First-principles data

Q: What does B2GP-PLYP-D3(BJ)//ωB97X-D3(BJ) give for the dissociation of gaseous Co(NO) into Co and NO (remark: not checked against measurements; the double hybrid and the other functionals disagree; a ground state's spin is unsure; lacks the spin-orbit correction)?
A: The bond dissociation energy at 0 K is 0.49 eV.